Calculated properties

When Cd$_{3}$Al$_{3}$Bi$_{3}$SeS$_{2}$ (space group Cm, monoclinic) (fixed Cd$_{3}$Ga$_{3}$Bi$_{3}$SeS$_{2}$ cell) is calculated with PET-OMat-S (machine-learned potential) (remark: without LO-TO splitting), the highest Γ-point phonon frequency is 379 1/cm.